{"formula": "InGaZnO4 (amorphous, low density, 4.75 g/cm³)", "case": "defect-free, quenched sample 6", "xc": "HSE06 ΔSCF on r²SCAN geometries", "remark": "such values missed their lab check; a learned potential made the glass", "offset of the average oxygen 1s minus indium 3d binding-energy difference from the crystalline In2O3 value [eV]": 0.01, "shift in mean XPS binding energy difference (O 1s − Ga 2p), referenced to crystalline β-phase Ga2O3 [eV]": -0.28, "offset of the average oxygen 1s minus zinc 2p binding-energy difference from the crystalline ZnO value [eV]": -0.26}